Calculated properties

Formula & Symmetry & System & Theory & ΔV/V$_0$ at shear strain γ = 21% [%] & ΔV/V$_0$ at shear strain γ = 23.3% [%] & ΔV/V$_0$ at shear strain γ = 24.5% [%] & ΔV/V$_0$ at shear strain γ = 26.2% [%] & ΔV/V$_0$ at shear strain γ = 28% [%] \\
\hline
AlN & P6$_3$mc & ordered alloy with Zn substituting for 1 of 8 Al atoms, wurtzite-type, uncharged Al$_7$ZnN$_8$ cell in space group P3m1, under pure shear stress along [$\bar{1}$2$\bar{1}$0] on (10$\bar{1}$0), remaining stresses relaxed & r²SCAN & -2.0 & -2.7 & -3.1 & -3.7 & -4.7 \\